Computed values

Ta$_5$H$_3$ (P1)
functional: r2SCAN
volumetric mass density: 15.42 g/cm³
energy above the lowest-energy combination of other phases: 10 meV/atom
E$_{coh}$: 6.04 eV atom⁻¹
electronic density of states at the Fermi level N(E$_F$): 0.42 per eV per atom

EuGdPd$_2$P$_2$ (P6$_3$/mmc), (0001) facet
functional: r2SCAN
WF: 1.9 eV

CuPt$_2$S$_4$ (P2/m), (010) facet
functional: r2SCAN
specific surface energy: 0.8 J m⁻²

CsAgTe (Pmma)
functional: G0W0 with spin-orbit coupling
computed band gap: 2.8 eV